DFT results

| crystal | symmetry | case | method | remark | work function [eV] |
|---|---|---|---|---|---|
| B2 AgLa (110) | - | 8.0 Å thick | HSE06 | - | 2.97 |
| SnY2C (11-20) | #194 | 5.4 Å thick | r²SCAN | - | 2.75 |
| Ga4AgCa (110) | #12 | 15.3 Å thick | PBEsol | - | 3.92 |
| LaPdGa | P-62m | (10-10) surface, 12.4 Å film | PBEsol | - | 2.58 |
| Hf4SiP | P4/mcc | (101) surface, 6.0 Å film | r2SCAN+SOC | - | 3.36 |
| MoWSnS6 | - | neutral Sn antisite on the S site (next to 2 Mo and 1 W) in a sheet, calculated in a cell of 27 atoms | r²SCAN | doubtful | 5.21 |
| rock-salt TmAs | Fm-3m | (110) surface, 6.1 Å film | r²SCAN | - | 4.08 |
| ZrY2Mg6 (10-10) | #191 | 7.7 Å thick | HSE06 | - | 3.78 |
| Al4GaCu7 (001) | #2 | 19.0 Å thick | HISS | - | 4.72 |
| Ni2CoTiSi2 (100) | #11 | 11.4 Å thick | r²SCAN | - | 4.65 |
| Ni3Ti-type Pt3Zr (0001) | - | 6.9 Å thick | PBEsol | - | 5.08 |
| Mo5V6Ti (010) | #65 | 19.4 Å thick | r2SCAN+SOC | - | 4.73 |
| Sn2Sc6O | - | (0001)-oriented film, about 10 Å thick, orientation given in the ordered crystal's axes, with gallium in place of the outermost scandium | PBEsol | - | 3.96 |
| ReMoTiS6 | - | neutral Mo antisite on the S site (next to 2 Mo and 1 Ti) in a sheet, calculated in a cell of 27 atoms | optB88-vdW | doubtful | 5.08 |
| Nb3TiC3 (11-20) | #160 | 7.7 Å thick | rev-vdW-DF2 | - | 3.77 |
| Zn5Hf4Sc (101) | #123 | 9.6 Å thick | OFR2 | - | 3.86 |
| TiRuRhZn | - | (110) film, about 9 Å thick, with Co for the outermost Rh | HSE06 | - | 4.47 |
| WTi2B2 (100) | #127 | 6.0 Å thick | LDA | - | 4.08 |
| Sn2Mg2Ba (100) | #129 | 9.7 Å thick | BEEF-vdW | - | 3.66 |
| In3Au2 (0001) | #194 | 6.6 Å thick | mBEEF | doubtful: the k-mesh, or the interpolation on it, may be too coarse | 3.97 |
| Y3PTe2 | P-3m1 | (10-10) surface, 10.7 Å film | r2SCAN+SOC | - | 3.45 |
| Al2InTi3 (101) | #123 | 8.4 Å thick | PBEsol | - | 3.90 |
| PdRhLaP2 (100) | #129 | 6.3 Å thick | r2SCAN+SOC | - | 3.94 |
| Mg8Bi | I4/mmm | (001) surface, 8.9 Å film | PBEsol | - | 3.81 |